[r²SCAN+rVV10] RbYSnS3 (Pnma), 119Sn Mössbauer spectrum: isomer shift against CaSnO3 or SnO2 (Sn) = 2.75 mm/s, quadrupole splitting (Sn) = 1.18 mm/s, field gradient Vzz (Sn) = -14.2 ×10²¹ V/m², field gradient's asymmetry (Sn) = 0.05
[r2SCAN] AlNiON (P4/nmm, no. 129): plasma frequency = 1.37 eV, rms Fermi velocity = 2.17 ×10⁵ m/s, resistivity times mean free path = 65.3 ×10⁻¹⁶ Ω m², lowest plasma frequency = 0.72 eV, highest plasma frequency = 1.60 eV, resistivity times mean free path along best axis = 48.2 ×10⁻¹⁶ Ω m²
[r²SCAN+rVV10] NaPaS3 (R-3): field gradient Vzz (Na) = 0.27 ×10²¹ V/m², field gradient's asymmetry (Na) = 0.00, quadrupole coupling size (Na) = 0.669 MHz, highest NQR line (Na) = 0.334 MHz, field gradient Vzz (Pa) = 5.10 ×10²¹ V/m², field gradient's asymmetry (Pa) = 0.00
[r2SCAN] TiAg2 (P6/mmm): interband ε2 (3 eV) = 9.9, interband ε2 (5 eV) = 6.8
[HSE06] MnCaSrO4 (I4mm, no. 107): sizes of the largest moments within atomic spheres (Mn) = 2.55 μB
[r2SCAN] NiAgTe2 (R-3m, no. 166): states at the Fermi level = 0.51 per eV per atom
[r²SCAN+rVV10] PaRb3Se8 (I-42m, no. 121): electrons per atom (filled shells, Rb 4p) = 6.0, band centre from the valence band top (filled shells, Rb 4p) = -10.90 eV, electrons per atom (filled shells, Pa 6d) = 2.8, electrons per atom (filled shells, Pa 5f) = 1.7, band centre from the valence band top (filled shells, Pa 5f) = -1.47 eV, electrons per atom (filled shells, Se 4p) = 4.4
[r²SCAN+rVV10 shifted to the HSE06 gap] C9H12N2O7S (P-1, no. 2): refractive index at long wavelengths = 1.71, electronic permittivity = 2.91, refractive index at 589 nm = 1.74, birefringence at long wavelengths = 0.316, birefringence at 589 nm = 0.354, Abbe number = 25